First-principles data

formula & case & method & remark & result \\
\hline
an N vacancy near the interface of SiO2 on Si3N4 & 6.2 Å into the amorphous Si3N4 from interface 2, at a site bonded to 3 Si & HSE06 & one site in one model; a metastable level; this method missed its lab check & E(-2/-3) − E$_V$, with E$_V$ of amorphous SiO$_2$ 5.57 eV; separation between the amorphous SiO$_2$ conduction-band edge and the -2/-3 trap level, E$_C$ − E$_t$ 1.91 eV \\
O vacancy in the near-interface region of crystalline monoclinic HfO$_2$(001) on amorphous SiO$_2$ & site in the amorphous SiO$_2$ film, 0.6 Å off interface 1, bonds to 1 hafnium and 1 silicon & HSE06 & one site in one model; this method missed its lab check & E(0/-1) − E$_V$, with E$_V$ of amorphous SiO$_2$ 6.08 eV; separation between the amorphous SiO$_2$ conduction-band edge and the 0/-1 trap level, E$_C$ − E$_t$ 1.39 eV \\